Within GW (G₀W₀@PBE), KMgSb in P4/nmm is found to have a theoretical VBM–CBM gap of 2.15 eV.
Within revPBE, rhombohedral GaAl2B2N5 in R3m is found to have a theoretical VBM–CBM gap of 2.76 eV.
Within LAK, hexagonal InGaO3 in P63/mmc is found to have a theoretical VBM–CBM gap of 2.48 eV. As measured, InGaO3 (β-Ga2O3 type, C2/m) has a band gap of 3.3 eV (approximate).
orthorhombic TiTaGe2Si2 in F222 (under biaxial strain of -1.6% in the (001) plane) was studied in DFT-LDA, where its theoretical VBM–CBM gap equals 0.00 eV.
Within HSEsol, K2Li2AsBr in R3m (at 1 GPa) is found to have a theoretical VBM–CBM gap of 0.87 eV.
InGa2P3 in P3m1 was studied in HSE06@PBE, where its theoretical VBM–CBM gap equals 1.52 eV.
Within PBE0, tetragonal MgTiSe3 in P4mm is found to have a theoretical VBM–CBM gap of 2.41 eV.
Within DFT-LDA, tetragonal BaPbHf2O6 in P4/mmm (under biaxial strain of -3% in the (001) plane) is found to have a theoretical VBM–CBM gap of 3.43 eV.